First-principles data

When tetragonal scheelite BiVO4 [I41/a] (+2% uniaxial strain along [001], other dimensions held) is calculated with HSE06, the calculated smallest valence-to-conduction band gap at the same k-point is 3.446 eV.

When RbAgTiF6 (rubidium silver titanium fluoride) [No. 149] (on the lattice of KAgTiF6) is calculated with DD-RSH-CAM, the calculated smallest valence-to-conduction band gap at the same k-point is 8.787 eV.

We ran GW (G0W0@r2SCAN) on periclase (MgO) (+0.8% uniaxial strain along [110]) and found that its calculated smallest valence-to-conduction band gap at the same k-point is 7.651 eV. When unstrained MgO (magnesia, Fm-3m) is measured, the band gap is 7.8 eV.

When AlB3N4 [No. 215] (-1.5% uniaxial strain along [110], other dimensions held) is calculated with PBEsol, the calculated smallest valence-to-conduction band gap at the same k-point is 3.305 eV.